Simulation summary

With LAK on r2SCAN geometries, we obtain for an O atom (bonded to 2 Ga and 2 Zn; 2.80 Å from the defect) at an O vacancy (charge +2; the missing O was bonded to 1 Ga and 3 Zn; nearest metals Zn at 2.1 Å, Ga at 2.3 Å, Zn at 2.5 Å, Zn at 2.7 Å and Zn at 2.9 Å) in Ga-Zn-O in the amorphous phase (Ga:Zn at. ratio 1:2) (remark: such values missed their lab check; a learned potential made the glass; includes a lasting rearrangement of the glass) a quadrupole coupling C_Q of ¹⁷O of -3.74 MHz.

With LAK on r2SCAN geometries, we obtain for an O atom (bonded to 1 In and 3 Zn; 3.85 Å from the defect) at an O vacancy with one H 3.4 Å away (charge -1; as H on metal; the missing O was bonded to 3 In and 1 Ga; the metals nearest to the vacant site are Ga at 1.5 Å, Zn at 1.9 Å, Ga at 2.2 Å, Zn at 3.2 Å and Ga at 3.3 Å) in amorphous InGaZnO4 (remark: such values missed their lab check; a learned potential made the glass; metals trap two of the electrons, and in HSE06 such forms are almost never as stable as charge +1) a quadrupole coupling C_Q of ¹⁷O of 1.33 MHz.

Calculations on an O atom (bonded to 2 In, 1 Ga and 1 Zn; 3.97 Å from the defect) at interstitial H (charge +1; as a hydroxyl; nearest metals Zn at 2.3 Å, Zn at 2.4 Å, Ga at 2.8 Å, Zn at 3.1 Å and Ga at 3.2 Å) in amorphous In-Ga-Zn oxide (In:Ga:Zn = 1:1:2) with LAK on r2SCAN geometries (remark: such values missed their lab check; a learned potential made the glass) yield a quadrupole coupling C_Q of ¹⁷O of -1.94 MHz.

With r2SCAN with semicore states, we obtain for an O atom (bonded to 1 In and 2 Ga at 1.84 to 2.09 Å) in amorphous In-Ga-Zn-O (In:Ga:Zn = 1:4:1) (melt-quench model no. 4, without defects) (remark: such values missed their lab check; a learned potential made the glass) a quadrupole coupling C_Q of ¹⁷O of 5.31 MHz.

With LAK on r2SCAN geometries, we obtain for an O atom (bonded to 1 Ga and 2 Zn at 1.79 to 1.97 Å) in amorphous In-Ga-Zn-O (In:Ga:Zn = 5:1:6) (melt-quench model no. 6, without defects) (remark: such values missed their lab check; a learned potential made the glass) a quadrupole coupling C_Q of ¹⁷O of 4.05 MHz.

Calculations on an O atom (bonded to 1 In and 2 Ga; 3.27 Å from the defect) at interstitial H (charge -1; as H on metal; nearest metals Ga at 1.7 Å, In at 1.9 Å, Ga at 3.0 Å, Ga at 3.3 Å and In at 3.3 Å) in In-Ga-O in the amorphous phase (In:Ga at. ratio 1:2) with DFT (r2SCAN) (remark: such values missed their lab check; a learned potential made the glass; usually not the lowest form at this charge) yield a quadrupole coupling C_Q of ¹⁷O of 5.01 MHz and a field-gradient asymmetry η of 0.36.

With HSE06 on r2SCAN geometries, we obtain for an O atom (bonded to 2 Ga and 1 Zn; 3.26 Å from the defect) at an O vacancy with one H 3.4 Å away (charge +1; as H on metal; the missing O was bonded to 2 Ga and 1 Zn; the metals nearest to the vacant site are Ga at 1.7 Å, Ga at 2.0 Å, Zn at 2.1 Å, Ga at 3.3 Å and Zn at 3.4 Å) in amorphous Ga-Zn oxide (Ga:Zn = 2:1) (remark: such values missed their lab check; a learned potential made the glass) a quadrupole coupling C_Q of ¹⁷O of 6.17 MHz.

With LAK on r2SCAN geometries, we obtain for an O atom (bonded to 3 In and 1 Zn at 2.00 to 2.22 Å) in amorphous In-Ga-Zn-O (In:Ga:Zn = 5:1:3) (melt-quench model no. 6, without defects) (remark: such values missed their lab check; a learned potential made the glass) a quadrupole coupling C_Q of ¹⁷O of 4.24 MHz.

With DFT (r2SCAN), we obtain for an O atom (bonded to 1 In and 2 Ga; 2.77 Å from the defect) at interstitial H (charge +1; as a hydroxyl; nearest metals Ga at 2.4 Å, Ga at 2.4 Å, Zn at 2.6 Å, Zn at 2.7 Å and In at 2.8 Å) in amorphous In-Ga-Zn oxide (In:Ga:Zn = 1:2:1) (remark: such values missed their lab check; a learned potential made the glass) a quadrupole coupling C_Q of ¹⁷O of 4.64 MHz and a field-gradient asymmetry η of 0.53.

With DFT (r2SCAN), we obtain for an O atom (bonded to 1 In and 2 Ga; 2.91 Å from the defect) at an O vacancy holding one H (charge -1; as H on metal; the missing O was bonded to 2 In and 2 Ga; nearest metals Ga at 1.8 Å, In at 2.3 Å, In at 2.6 Å, Ga at 3.4 Å and Ga at 3.5 Å) in In-Ga-O in the amorphous phase (In:Ga at. ratio 3:1) (remark: such values missed their lab check; a learned potential made the glass; the structure isn't a minimum in HSE06; it may ionize in a larger cell; metals trap two of the electrons, and in HSE06 such forms are almost never as stable as charge +1; includes a lasting rearrangement of the glass) a quadrupole coupling C_Q of ¹⁷O of 3.80 MHz and a field-gradient asymmetry η of 0.30.

Calculations on an O atom (bonded to 2 In and 1 Ga at 1.92 to 2.11 Å) in amorphous In-Ga-Zn-O (In:Ga:Zn = 2:1:3) (melt-quench model no. 7, without defects) with LAK on r2SCAN geometries (remark: such values missed their lab check; a learned potential made the glass) yield a quadrupole coupling C_Q of ¹⁷O of 5.59 MHz.

Calculations on an O atom (bonded to 1 Ga and 2 Zn; 3.54 Å from the defect) at interstitial H (charge -1; as H on metal; nearest metals Zn at 1.7 Å, Zn at 1.8 Å, Ga at 3.0 Å, Ga at 3.1 Å and Ga at 3.1 Å) in Ga-Zn-O in the amorphous phase (Ga:Zn at. ratio 1:1) with DFT (r2SCAN) (remark: such values missed their lab check; a learned potential made the glass; usually not the lowest form at this charge) yield a quadrupole coupling C_Q of ¹⁷O of 5.60 MHz and a field-gradient asymmetry η of 0.74.

Calculations on an O atom (bonded to 2 In and 1 Zn; to 2 In and 2 Zn without the defect; 2.81 Å from the defect) at interstitial H (charge -1; as a hydroxyl; nearest metals In at 2.4 Å, In at 2.7 Å, In at 2.8 Å, In at 2.8 Å and Zn at 3.2 Å) in In-Zn-O in the amorphous phase (In:Zn at. ratio 5:1) with DFT (r2SCAN) (remark: such values missed their lab check; a learned potential made the glass; it may ionize in a larger cell; metals trap two of the electrons, and in HSE06 such forms are almost never as stable as charge +1; includes a lasting rearrangement of the glass) yield a quadrupole coupling C_Q of ¹⁷O of 3.35 MHz and a field-gradient asymmetry η of 0.68.

With LAK on r2SCAN geometries, we obtain for an O atom (bonded to 1 In and 2 Ga; 3.34 Å from the defect) at interstitial H (charge +1; as a hydroxyl; nearest metals Ga at 2.4 Å, Ga at 2.7 Å, Ga at 2.7 Å, Ga at 3.4 Å and In at 3.5 Å) in amorphous In-Ga-Zn-O (In:Ga:Zn = 2:3:1) (remark: such values missed their lab check; a learned potential made the glass) a quadrupole coupling C_Q of ¹⁷O of 5.66 MHz.

With LAK on r2SCAN geometries, we obtain for an O atom (bonded to 3 Ga; 2.43 Å from the defect) at an O vacancy with one H 2.6 Å away (charge -1; as H on metal; the missing O was bonded to 4 Ga; the metals nearest to the vacant site are Ga at 1.5 Å, Ga at 1.8 Å, Ga at 2.3 Å, Ga at 2.3 Å and Ga at 3.3 Å) in a-Ga₂O₃ (remark: such values missed their lab check; a learned potential made the glass; metals trap two of the electrons) a quadrupole coupling C_Q of ¹⁷O of 4.19 MHz.

With r2SCAN with semicore states, we obtain for an O atom (bonded to 2 In and 1 Zn at 2.02 to 2.29 Å) in In-Zn-O in the amorphous phase (In:Zn at. ratio 2:1) (melt-quench model no. 8, without defects) (remark: such values missed their lab check; a learned potential made the glass) a quadrupole coupling C_Q of ¹⁷O of 4.63 MHz.